Calculated properties

We ran r²SCAN on HSE06 geometries on Cu on Hf's site in HfZrO4 [Pc] (polar orthorhombic phase, Hf and Zr in alternate (001) planes, charge 0, spin 3/2, about C1 symmetry, nucleus: Cu with 6 O at 1.96 to 2.17 Å, part of the defect and with the most spin) (remark: not checked against measurements; a lower, rearranged state exists) and found that its quadrupole coupling eQVzz/h of ⁶³Cu is -3.73 MHz.
When CH2CCHCCH adsorbed on RhAl(110) exposing both Al and Rh atoms is calculated with rev-vdW-DF2, the zero-point energy change on adsorption is 0.07 eV, the net Bader charge on the adsorbate is -1.55 e, the work function change on adsorption (one adsorbate per 1.01 nm²) is -0.53 eV and the highest harmonic wavenumber of the adsorbate is 3065 cm-1.